Simulation summary

formula	symmetry	case	functional	remark	result
hydroxylated m-ZrO2(-111) at a bridging OH coverage of 4.5 nm⁻²	-	N atom (bonded to 2 C and Hf, and to Zr of the surface; one of 2 alike) of intact adsorbed Hf(NMe2)4, at a coverage of 0.75/nm²	r²SCAN+rVV10	a bond of the surface opens	d_N-C 1.47 Å; d_N-Hf 2.32 Å; nitrogen–zirconium bond distance to the surface 2.43 Å; height along the surface normal, measured from the adsorbate-free slab's topmost heavy atom 1.3 Å
reaction CoCl2* + H* → CoCl* + HCl* on Si-terminated CoSi2(111) precovered with 10.8 H per nm²	-	in-plane cell area 1.12 nm²	optB88-vdW//rev-vdW-DF2	the same calculation in rev-vdW-DF2 missed its lab check on clean surfaces' barriers; the layer rearranges into a higher form than its reference, and a lower one may exist; the barrier may be too low, as DFT didn't follow the whole path	activation energy relative to the separately adsorbed reactants 1.46 eV; reverse activation barrier from the separately adsorbed products 0.51 eV
interstitial F in amorphous Ga2O3	-	mean over sites	DD-PBE0	a learned potential made the glass; not checked against measurements; a lower hop is often missed; one hop doesn't show how mobile it is	minimum hopping barrier Eb of F in charge state -1 0.98 eV
Ir(111), with a quarter layer of O in fcc hollows (2×2)	-	band of the Ir-C stretch of CH2 bonded to C and Ir (one mode per cell) at the reacting site after the step Ru(EtCp)2 → C14H17Ru* + H* (Ru(EtCp)2 dissociates at a C-H bond of an ethyl's CH3), in-plane cell area of 1.0 nm²	rev-vdW-DF2	the product may have lower forms	mean bond distance of the stretching bonds 2.130 Å
4H-SiC	P6_3mc	(As(Si)–V(Si)) defect complex, hk configuration on the Si sublattice, M = 2 μB (q = +1) and 3 μB (q = 0), metastable geometry in the +1 charge state	HISS	the same atoms are lower as another defect; may be a broken-symmetry spin state; the spin is unsure; such values missed their lab check	Franck–Condon shift dFC in charge state +1, from the geometry of charge state 0 0.37 eV; Huang–Rhys factor in charge state +1, starting from the geometry of charge state 0 6.6; effective phonon energy ħΩ in charge state +1, along the +1/0 configuration coordinate 48 meV; Franck–Condon shift dFC in charge state 0, from the geometry of charge state +1 0.31 eV; Huang–Rhys factor in charge state 0, starting from the geometry of charge state +1 5.8; effective phonon energy ħΩ in charge state 0, along the +1/0 configuration coordinate 45 meV
gallium antimonide (GaSb)	F-43m	under hydrostatic tension	r2SCAN	not checked against measurements	ideal strength under isotropic triaxial tension (first maximum of the Cauchy stress) 8.02 GPa; mean linear engineering strain at peak stress 14 %; σ_ideal/(3B) 0.051
I_Si defect 2.8 Å beneath the Si/Ti-terminated (131) surface of C54 TiSi2	-	indexed with a < b < c	rev-vdW-DF2	this method missed its lab check on pure metals	formation energy of substitutional I on the Si site relative to HI(g) − 1/2 H2(g) and Si(s) 2.07 eV; energy of segregation from the corresponding site 4.6 Å deep to this site (negative if favorable) 0.05 eV
amorphous InZnO_x (In/Zn = 1/2)	-	H atom (neighbours Zn at 1.75 Å (which has 3 O), Zn at 1.80 Å (3 O), In at 2.10 Å (5 O); nearest O at 2.67 and 2.69 Å) at an O vacancy holding two H (charge 0; as two H on metals; the missing O was bonded to 1 In and 3 Zn; nearest metals Zn at 1.9 Å, Zn at 2.0 Å, In at 2.1 Å, Zn at 2.7 Å and Zn at 2.9 Å)	r2SCAN	such values missed their lab check, which had only other elements; a learned potential made the glass	²H NMR quadrupolar coupling parameter C_Q -0.036 MHz; quadrupolar asymmetry 0.72
cubic In2O3	-	(W(In)–V(In)) defect complex, charge +1, spin 1/2, on the In site with 6 O at a mean 2.18 Å and the In site with 6 O at a mean 2.19 Å, about C1 symmetry, nucleus: In with 6 O at 2.10 to 2.27 Å, 2.22 Å from the atom with the most spin	HSE06	this charge is never the stable one; the isotropic part lacks core polarization	smallest-magnitude principal value of the ¹¹⁵In hyperfine tensor -69.7 MHz; A(¹¹⁵In) principal value (second largest in magnitude) -71.2 MHz; largest-magnitude principal component of the indium-115 hyperfine interaction -78.1 MHz
Cl/InP(110) with 1.4 Cl atoms nm⁻² adsorbed on the originally clean surface	-	reaction HCl(g) → Cl(surface) + 1/2 H2(g), surface area of 1.47 nm² per cell	RPBE//r²SCAN+rVV10	r2SCAN+rVV10 missed its lab check on metals; a rebuilt layer, which a real surface needn't reach	integral reaction energy at this coverage, averaged from zero coverage -0.55 eV
amorphous InZnO_x (In/Zn = 2/1)	-	O atom (neighbours Zn at 1.98 Å (which has 3 O), Zn at 2.09 Å (5 O), In at 2.20 Å (6 O), In at 2.23 Å (5 O); 2.45 Å from the defect) at an O vacancy (charge 0; the missing O was bonded to 3 In and 1 Zn; nearest metals In at 1.7 Å, Zn at 1.8 Å, In at 2.2 Å, In at 3.0 Å and In at 3.3 Å)	r²SCAN with a full core hole	such values missed their lab check; a learned potential made the glass; it may ionize in a larger cell	O K-edge XAS onset shift vs. the same atom in the defect-free structure -0.31 eV; defect-induced shift of the same atom's O K-edge absorption centroid -0.43 eV
one additional O atom incorporated in an amorphous Ru50Ti50 matrix	-	in one cell, at the highest saddle of the easiest endless path, with nearby atoms Ti 1.91, Ti 1.96, Ti 2.04, Ru 2.13 Å away	r2SCAN	a learned potential made the glass; no mode is imaginary here, as the unstable one also moves the host	O vib. freq. (lowest of 3, fixed host) 245 cm-1; median of the three oxygen vibration frequencies in the frozen-host approximation 395 cm-1; ω_max of the three O vibrational modes in the frozen-host approximation 550 cm-1
Al substituting for Mo at the coincidence interface of tetragonal MoSi2(110) with bcc Ta(110)	-	one solute atom per 1.06 nm², matched at 3:7 surface cells, rotated by 24.7°, Ta strained by 1.4% and -3.1%	RPBE	the same calculation in r2SCAN missed its lab check; an idealized interface, with no sites tried inside the Ta; the conductor would break within itself first	Rice-Wang strengthening energy per solute atom (positive = strengthening, negative = embrittling), solute remaining on the MoSi2 surface -1.24 eV
reaction Hf(MeCp)2(CH3)* → Hf(MeCp)(CH3)* + (MeCp)* on Si-terminated HfSi(210) (axes b < c < a)	-	-	optB88-vdW//rev-vdW-DF2	this method puts whole depositions too far uphill	energy change of the surface reaction, each species adsorbed on its own -0.46 eV
titanium oxide (TiO2)	P4_2/mnm	(111) surface plane, rutile-type, slab thickness 15.3 Å, relaxed 1×1, the two sides of the corrugated cut interlocking 0.24 Å, O outermost on each side, O atom at 2.23 Å depth below the outermost atom of one face	r2SCAN	may depend on the slab's thickness; the clean faces are a reconstruction, which may need heat to form	z − z_bulk (z along the outward surface normal) 0.14 Å; lateral atomic relaxation from the bulk-truncated position 0.48 Å; partial charge from Bader analysis -1.17 e; shortest O-Ti interatomic distance 1.872 Å
amorphous In-Ga-Zn-O (In:Ga:Zn = 1:1:2)	-	O atom (bonded to 2 In and 1 Zn; 3.49 Å from the defect) at an O vacancy with one H 3.1 Å away (charge -1; as H on metal; the missing O was bonded to 1 In, 1 Ga and 2 Zn; the metals nearest to the vacant site are In at 1.7 Å, In at 2.1 Å, Zn at 2.2 Å, Ga at 2.7 Å and Zn at 3.2 Å)	HSE06 on r²SCAN geometries	such values missed their lab check; a learned potential made the glass; metals trap two of the electrons, and in HSE06 such forms are almost never as stable as charge +1; includes a lasting rearrangement of the glass	nuclear quadrupole coupling constant C_Q of ¹⁷O 2.86 MHz
Q³ α-cristobalite SiO2(101) surface (4.9 SiOH nm⁻²)	-	band of the O-H stretch of hydrogen-bonded OH bonded to Hf and Si (one mode per cell) at the reacting site before the step O-HfCl3* + H → O-HfCl2* + HCl (earlier: HfCl4 binds at O-H and loses Cl as HCl), in-plane cell area of 1.6 nm²	PBEsol	not checked against measurements	out-of-plane IR intensity per cell 2.2 km/mol
amorphous In-Ga-Zn-O (In:Ga:Zn = 1:2:1)	-	quenched structure 7, no defects	LAK ΔSCF on r²SCAN geometries	such values missed their lab check; a learned potential made the glass	change in mean BE(O 1s) − mean BE(In 3d) vs. crystalline In2O3 0.28 eV; change in the average O 1s − Ga 2p binding energy difference relative to crystalline β-Ga2O3 -0.16 eV; change in mean BE(O 1s) − mean BE(Zn 2p) vs. crystalline ZnO -0.21 eV
monoclinic HfO2	-	(Nb(Hf)–Y(Hf)) defect complex, charge -1, spin 1/2, about C1 symmetry, nucleus: O with 1 Nb at 2.02 Å and 2 Hf at 2.07 to 2.12 Å, 2.02 Å from the atom with the most spin	DD-PBE0 on HSE06 geometries	the sign means little, as η is near 1	electric quadrupole interaction constant eQV_zz/h of O-17 -1.55 MHz
tantalum nitride (TaN)	P-62m	In(i) defect	PBEsol on r²SCAN geometries	not checked against measurements; may not be converged with the cell's size; it pushes an atom of N off its site	heat of solution of In from bulk indium 11.60 eV
amorphous In-Ga-Zn oxide (In:Ga:Zn = 5:1:6)	-	Zn atom (bonded to 4 O; 2.89 Å from the defect) at an O vacancy with one H 2.5 Å away (charge -1; as H on metal; the missing O was bonded to 3 In; the metals nearest to the vacant site are In at 1.9 Å, In at 2.2 Å, In at 2.4 Å, In at 2.5 Å and Ga at 3.6 Å)	HSE06 on r²SCAN geometries	such values missed their lab check; a learned potential made the glass; it may ionize in a larger cell; metals trap two of the electrons, and in HSE06 such forms are almost never as stable as charge +1; includes a lasting rearrangement of the glass	⁶⁷Zn NMR quadrupolar coupling parameter C_Q -10.7 MHz
AlH(CH3)2Cl adsorbed on the Al/Ru termination of RuAl(110)	-	-	r²SCAN+rVV10//rev-vdW-DF2	the same calculation in rev-vdW-DF2 missed its lab check; some starts fell apart, so it may be short-lived; the slab's lower magnetic state isn't used	formation energy relative to Al(s), CH4(g), HCl(g) and H2(g) -2.27 eV
bimolecular gas-phase addition step H2S + MoO2Cl2 → MoO(OH)(SH)Cl2	-	-	ωB97X-D3(BJ)	-	Hirshfeld charge of Mo in the first reactant 0.89 e; length of the reacting H–S bond in the second reactant 1.34 Å; H–S Mayer bond order in the second reactant (reacting bond) 0.99
O vacancy with added H near the amorphous HfO2/amorphous SiO2 interface	-	in the amorphous HfO2, 2.0 Å away from interface 1	HSE06	one site in one model; the passivant doesn't stay bonded at the defect	net magnetic moment (spin only) in charge state +3 0.00 μB; nearest-neighbor distance of the H atom, to O, charge state +3 1.031 Å; IAO partial charge on H (charge state +3) 0.36 e
polar orthorhombic (Pca21) ZrO2 with Ba on 6.25% of the cation sites and compensating vacancies on 3.12% of the O sites	-	film orientation (111), biaxial strain -2%, one Zr30Ba2O62 SQS, switching path: uniform, via Pbcm, oxygen through the cation planes	r²SCAN+rVV10	not checked against measurements	ferroelectric switching energy barrier 95.9 meV per formula unit; energy of the switched state referenced to the as-built state, dopants staying on the same sites -4.8 meV per formula unit; half the switched polarization along c 56.6 μC cm⁻²; spontaneous polarization Ps perpendicular to the film plane 33.7 μC cm⁻²
wurtzite GaN with 4.17% Be and 4.17% Si on the cation sublattice	-	cell and ions relaxed to zero stress, one Ga44Be2Si2N48 SQS cell, single ferroelectric domain	HSE06	the same calculation in r2SCAN+rVV10 missed its lab check	d33 piezoelectric coefficient 2.4 pm/V; d31 piezoelectric coefficient -1.2 pm/V; d15 piezoelectric coefficient -2.6 pm/V; d33,f piezo coefficient of a clamped thin film (c-axis direction) 1.80 pm/V
ZrC	Fm-3m	dissolved Re, rich limits set by the pure elements or spontaneous vacancies, ignoring other compounds	optB86b-vdW on r²SCAN geometries	the same calculation in r2SCAN missed its lab check; this route is in doubt	equilibrium activation energy for diffusion by the Zr vacancy mechanism, relative to its most stable site (Zr-rich limit) 11.64 eV; activation energy for Zr-vacancy-mediated diffusion at equilibrium under C-rich conditions, referenced to the most stable site 10.45 eV
AlN(10-10), with one NH2 on each top Al and one H on each top N	-	Ta atom (in H7N3Ta; bonded to 3 N, and to 2 N of the surface) of the adsorbed product of the step N-H* + N-Ta(NH2)4* → (N)2Ta(NH2)3* + NH3 (earlier: TaCl5 binds at N-H and loses Cl as HCl, then NH3 replaces the grafted group's Cl with NH2, releasing HCl (four times)), coverage 1.08 per nm²	PBEsol ΔSCF on r²SCAN+rVV10 geometries	not checked against measurements; one NH2 had gained or lost an atom beforehand, which the equation doesn't show; the product may have lower forms; less sure for a transition metal in a compound	shift in Ta 4f7/2 core ionisation energy relative to tantalum attached to 5 Cl in TaCl5 gas -5.32 eV
BAs	F-43m	Ge on B's site at the As core of the 30° Shockley partial, Burgers vector 1/6⟨112⟩, line along ⟨110⟩, glide plane (111), core structure: glide set, with its core atoms paired along the line, one defect per 13.5 Å of line	r2SCAN	-	Ge nearest-neighbour distance at the dislocation core (q = -1) 2.30 Å; Löwdin charge on Ge at the dislocation core in charge state -1 0.15 e; lowest-energy site to core center distance (q = -1) 1.6 Å; excess Voronoi volume of its most stable site in the clean dislocation core, for charge state -1 -0.2 %
N2H4* dissociation into NH2NH* + H* on the Mo(321) surface at an acac coverage of 1.8 nm⁻²	-	1.67 nm² cell, acac: acetylacetonate	r²SCAN+rVV10//rev-vdW-DF2	the same calculation in rev-vdW-DF2 missed its lab check on clean surfaces' barriers; the layer has a lower arrangement that the search missed	reaction barrier measured from the adsorbed reactant 0.53 eV; reverse activation barrier from the separately adsorbed products 1.96 eV
Ta/Nb(110) (single adatom)	-	-	transition-state theory on r²SCAN+rVV10	this method missed its lab check on barriers	adatom hop rate per path along the easy diffusion direction at 25 °C 140000 s⁻¹; adatom hop rate per path along the easy diffusion direction at 100 °C 3.6e+06 s⁻¹; adatom hop rate per path along the easy diffusion direction at 250 °C 1.4e+08 s⁻¹; adatom hop rate per path along the easy diffusion direction at 400 °C 1.1e+09 s⁻¹
TiN(111) with NH adsorbed at 100% of the lattice positions that the next N atoms would occupy	-	Hf atom (bonded to 4 Br, and to 3 N of the surface) of intact adsorbed HfBr4, at a coverage of 1.08/nm²	r²SCAN on r²SCAN+rVV10 geometries	an idealized termination	Bader charge on Hf in the ground state 2.33 e; net Bader charge of the core-ionized hafnium atom, core-hole charge included 2.16 e; gain in QTAIM electron population of the adsorbate due to the core hole (exaggerates the charge transfer) 0.85